Simulation summary

1. rock-salt LaS in Fm3̄m, biaxial ε_∥ = -0.8%, (001) plane: PBE (remark: without LO-TO splitting) highest-frequency Γ mode without LO–TO splitting 262 cm^-1